First-principles data

## Ir5Pt3 (P4/mmm)
r²SCAN results
density of states within about 0.2 eV of the Fermi energy: 1.219 states/eV per atom

## CdN$_2$F$_2$ (C2/m, no. 12)
PBE0 results
calculated electronic band gap: 7.16 eV